With LDA against the same mixture, we obtain for tetragonal SrCoSi₃ (#107) (compare: mixture) a ΔE_LDA vs. competing-phase mixture of 45 meV atom⁻¹.
With LDA against the same mixture, we obtain for cubic NbPdZn₂ (#225) (compare: mixture) a ΔE_LDA vs. competing-phase mixture of 226 meV atom⁻¹.